Simulation summary

1. InGaZnO4 in a low-density amorphous state at 4.75 g/cm³, O atom (bonded to 3 In; 3.07 Å from the defect) at interstitial H (charge -1; as H on metal; nearest metals Ga at 1.5 Å, In at 3.0 Å, Ga at 3.2 Å, Ga at 3.4 Å and Ga at 3.5 Å): r2SCAN (remark: such values missed their lab check; a learned potential made the glass; usually not the lowest form at this charge) quadrupole coupling C_Q of ¹⁷O 5.08 MHz, field-gradient asymmetry η 0.42